First-principles data

formula & space group & theory & result \\
\hline
Rb$_{3}$LiPu$_{2}$Se$_{6}$ & C2/m & r2SCAN+rVV10 & valence band edge splitting ΔE$_{v}$ between spin channels 0.56 eV; absolute difference between majority- and minority-spin CBM energies 1.64 eV \\
AgCu$_{5}$F$_{12}$ & P$\bar{1}$ & r2SCAN & elastic tensor component C$_{45}$ -1.8 GPa; elastic tensor component C$_{46}$ -14.1 GPa; elastic tensor component C$_{56}$ -1.6 GPa \\
C$_{10}$H$_{10}$O$_{12}$Zn$_{2}$ & P2$_{1}$/c & r2SCAN+rVV10 & closest H–O contact distance 0.98 Å; closest H–C contact distance 1.08 Å; closest C–O contact distance 1.25 Å; d$_{NN}$(C–C) 1.39 Å; closest Zn–O contact distance 1.96 Å \\
WNi$_{4}$Pd$_{3}$ & I4/mmm & r2SCAN & ρλ along the worst axis 15.6 ×10⁻¹⁶ Ω m² \\
YCo$_{4}$Si$_{2}$ & P4$_{2}$/mnm & r2SCAN & magnetic polarization J 0.69 T; spin polarization ratio at the Fermi level -31 % \\
Ta$_{2}$FeSi$_{2}$ & C2/m & r2SCAN & total magnetic moment per atom 0.00 μ_B/atom \\
Sc$_{3}$Zn$_{2}$Ga$_{4}$ & C2/m & r2SCAN & electric field gradient V$_{zz}$ at Zn 4.88 ×10²¹ V/m²; η of the EFG at Zn 0.04; size of the Zn NMR quadrupolar coupling C$_{Q}$ 14.4 MHz; position of the highest-frequency peak in the zinc NQR spectrum 4.32 MHz \\
SrInN & P4/nmm & HSE06 & computed E$_{g}$ 0.00 eV \\
Au4Zn2In & R-3m & r2SCAN & optical reflectivity R at 450 nm 77 %; optical reflectivity R at 550 nm 81 %; optical reflectivity R at 633 nm 85 %; optical reflectivity R at 650 nm 85 % \\
Tl$_{2}$SeO$_{4}$ & P2$_{1}$2$_{1}$2$_{1}$ & r2SCAN & electron occupation of the 2p subshell per oxygen atom 4.8; oxygen 2p band centre (filled states only, valence band top at zero) -2.32 eV \\
KBaYB6O12 & R3 & r2SCAN & in-plane electron effective mass m*$_{ab}$ 0.69 m0; effective mass of electrons along the crystallographic c axis 0.44 m0 \\
Ca$_{2}$BiNiO$_{6}$ & P2$_{1}$/m & r2SCAN+U & size of the spin moment per nickel atom with spin-orbit interaction included 1.30 μB; net spin moment with SOC 1.00 μB per formula unit \\
LiSrGaP$_{2}$ & C2/m & r2SCAN & density-of-states mass of conduction electrons 1.0 m0; N$_{c}$ at room temperature 2.6e+19 cm⁻³; energy separation to the next conduction band 0.53 eV; effective mass of a hole (m*$_{h}$) 0.47 m0; m$_{h}$* (DOS) 1.6 m0; valence-band effective DOS at room temperature 4.9e+19 cm⁻³ \\
Li$_{2}$BaGeTeS$_{3}$ & Cm & r2SCAN+rVV10 shifted to the HSE06 gap & zero-frequency electronic refractive index 2.28; ε$_{inf}$ 5.20; RI at 589 nm 2.40; Δn(λ → ∞) 0.099; refractive-index anisotropy at 589 nm 0.130; direct absorption onset at α = 1 μm⁻¹ 3.35 eV \\
V$_{2}$GaN & R$\bar{3}$m & r2SCAN & plasma energy 3.07 eV; root mean square (RMS) electron velocity on the Fermi surface 2.60 ×10⁵ m/s; interconnect figure of merit ρλ 14.7 ×10⁻¹⁶ Ω m²; minimum plasma energy ħω_p 1.49 eV; maximum plasma energy ħω_p 3.61 eV; electrical resistivity times electron mean free path (ρ·λ) for transport along the best axis 10.8 ×10⁻¹⁶ Ω m² \\
HfCoPdAl & F$\bar{4}$3m & r2SCAN & closest Co–Al contact distance 2.70 Å; closest Hf–Co contact distance 2.70 Å; closest Hf–Pd contact distance 2.70 Å \\